DFT results

aqueous cleavage of the Si-Si bond of SiF-Si under the dimer of a nine-atom cage cut from Si(100) and capped with H (a cluster model of silicon) by F⁻, 3 further explicit waters, etchant at 1 mol/L, associative path; LC-ωPBE-D3(BJ)/SMD//B3LYP-D4 (remark: this method missed its lab check); reactant-complex free energy at 25 °C, referenced to the free reactants: 32.6 kJ mol⁻¹; relative free energy ΔG of the adduct IM1 at 25 °C (separated reactants taken as zero): 31.3 kJ mol⁻¹; Gibbs free energy of the second intermediate (bond cleaved, new group on the central atom) relative to the separated reactants at 25 °C: 79.3 kJ mol⁻¹; free energy of the third intermediate, with the bond cleaved and a new group attached to the centre, with respect to the isolated reactants at 25 °C: 84.5 kJ mol⁻¹; Gibbs free energy change at 25 °C from the separated reactants to transition state 4 (H-transfer step): 79.2 kJ mol⁻¹; relative Gibbs energy of the post-reaction complex (25 °C, separated reactants as zero): -66.9 kJ mol⁻¹
H$_{3}$PO$_{4}$-assisted hydrolysis of the Si–N bond in the SiCN cluster model Si(OH)$_{3}$-N(CH$_{3}$)$_{2}$ in aqueous solution, 3 further explicit waters, etchant at 1 mol/L, associative path; PBE0-D3(BJ)/SMD//B3LYP-D4 (remark: this method missed its lab check); reactant-complex free energy at 25 °C, referenced to the free reactants: -29.2 kJ mol⁻¹; free energy of the Si–O bond-forming transition state TS1 relative to the isolated reactants at 25 °C: -5.1 kJ mol⁻¹; relative free energy ΔG of the adduct IM1 at 25 °C (separated reactants taken as zero): -12.1 kJ mol⁻¹; Gibbs free energy of the second intermediate (adduct) relative to the separated reactants at 25 °C: -16.9 kJ mol⁻¹; Gibbs free energy of TS3 (Si-N bond cleavage and H transfer) relative to the separated reactants at 25 °C: -4.6 kJ mol⁻¹; relative Gibbs energy of the post-reaction complex (25 °C, separated reactants as zero): -105.6 kJ mol⁻¹